W3TiZn4O12 (Cm)
functional: r²SCAN
shear elastic modulus: 70 GPa
Young's modulus: 186 GPa

ThNi5 (P6/mmm)
functional: r²SCAN
shear elastic modulus: 71 GPa
Young's modulus: 187 GPa

GeSeS (C2/c)
functional: r2SCAN+D4
shear elastic modulus: 9 GPa
Young's modulus: 23 GPa

In2AuPdRh (Cmmm)
functional: r²SCAN
shear elastic modulus: 32 GPa
Young's modulus: 91 GPa

AlYAs2 (P3m1)
functional: r²SCAN
shear elastic modulus: 34 GPa
Young's modulus: 87 GPa

ZrPbO4 (P2_1)
functional: r²SCAN
shear elastic modulus: 63 GPa
Young's modulus: 165 GPa

Pd3Ta (Pmmn)
functional: r²SCAN
shear elastic modulus: 76 GPa
Young's modulus: 205 GPa

Ca4La6IrPd39Al10 (Pmmm)
functional: r²SCAN
shear elastic modulus: 49 GPa
Young's modulus: 129 GPa

Ga3Zr8Ge11AsTe (Amm2)
functional: r²SCAN
shear elastic modulus: 76 GPa
Young's modulus: 186 GPa

Cr2B2P (C2/m)
functional: r²SCAN
shear elastic modulus: 76 GPa
Young's modulus: 187 GPa

Sn3Rh3MgRb3O14 (P1)
functional: r²SCAN
shear elastic modulus: 29 GPa
Young's modulus: 75 GPa

Ba4Mn3CrS8O32 (C2)
functional: r2SCAN+U
shear elastic modulus: 25 GPa
Young's modulus: 59 GPa

ScYBaTe4 (Pnma)
functional: r²SCAN
shear elastic modulus: 23 GPa
Young's modulus: 60 GPa

BeCN2 (Cmc2_1)
functional: r²SCAN
shear elastic modulus: 100 GPa
Young's modulus: 256 GPa

Ni23Fe24Y (Fmmm)
functional: GGA-PBEsol
shear elastic modulus: 89 GPa
Young's modulus: 232 GPa

clinopyroxene calcium magnesium metasilicate
functional: r2SCAN+rVV10
shear elastic modulus: 76 GPa
Young's modulus: 189 GPa
lab value: shear modulus 67 GPa (clinopyroxene, 298 K), Young's modulus 160.3 GPa (diopside, isotropic mean value for mineral)

Rh2Ba3O9 (P6_3/mmc)
functional: r²SCAN
shear elastic modulus: 27 GPa
Young's modulus: 73 GPa

FeLa2O4 (I4/mmm)
functional: r²SCAN
shear elastic modulus: 61 GPa
Young's modulus: 159 GPa

Cr11Se18 (P2/m)
functional: r²SCAN
shear elastic modulus: 26 GPa
Young's modulus: 66 GPa

Al2Zr3O (P4_132)
functional: r²SCAN
shear elastic modulus: 92 GPa
Young's modulus: 227 GPa

Fe3MnN4 (P-43m)
functional: r²SCAN
shear elastic modulus: 54 GPa
Young's modulus: 145 GPa

SrNiO3 (P-3c1)
functional: r2SCAN+U
shear elastic modulus: 45 GPa
Young's modulus: 116 GPa

Ta6InCs5F36 (P1)
functional: r²SCAN
shear elastic modulus: 7 GPa
Young's modulus: 17 GPa

Ni3Lu4Si2PI (P-6m2)
functional: r²SCAN
shear elastic modulus: 37 GPa
Young's modulus: 98 GPa

Mn8Sr16O29 (P1)
functional: r2SCAN+U
shear elastic modulus: 68 GPa
Young's modulus: 171 GPa

PtNi2 (Immm)
functional: r²SCAN
shear elastic modulus: 92 GPa
Young's modulus: 243 GPa

Al23O7 (P3m1)
functional: r2SCAN+rVV10
shear elastic modulus: 67 GPa
Young's modulus: 168 GPa

LiNi8Ga3O16 (Pm)
functional: r2SCAN+U
shear elastic modulus: 70 GPa
Young's modulus: 187 GPa

Sr3TeSe2 (P-3m1)
functional: r2SCAN+rVV10
shear elastic modulus: 28 GPa
Young's modulus: 69 GPa

AcBa4AsS4 (I4/m)
functional: r2SCAN+rVV10
shear elastic modulus: 28 GPa
Young's modulus: 71 GPa

Au8Pt6PdRu6 (C2/m)
functional: r²SCAN
shear elastic modulus: 48 GPa
Young's modulus: 135 GPa

Y6Mg3O2N2Se6F2 (P-1)
functional: r2SCAN+rVV10
shear elastic modulus: 44 GPa
Young's modulus: 112 GPa